Calculated properties

According to RPBE at r²SCAN's lattice, B on Si's site next to Ti on Hf's site in HfSiO4 [I41/amd] (charge -1, C2v symmetry) has a mean distance from B to 4 O neighbours (for the defect's B) of 1.503 Å.